At the PET-OMat-S+D3(BJ) (machine-learned potential) level, cubic GaIrHfCa (No. 216) shows a modulus of rigidity (Hill average) of 54.79 GPa, a Young's modulus E in the Hill approximation of 144.1 GPa, a Voigt-Reuss-Hill Poisson ratio ν_VRH of 0.315, a longitudinal wave speed cL in a polycrystal of 4.199 km s⁻¹, an aggregate shear-wave velocity VS of 2.184 km s⁻¹ and a Debye temperature (elastic) of 281.0 K.